Calculations on Bi at the Se position (Bi_Se) (next to 3 Ga) in a sheet of AlGaSe2 (5.56% Bi) with r2SCAN (remark: doubtful) yield a work function φ of 5.16 eV.

Calculations on Al at the Co position (Al_Co) in C2Ca2CoN2 (space group Ibam, #72) (1 in 4) with LDA yield a substitution energy of 2.02 eV.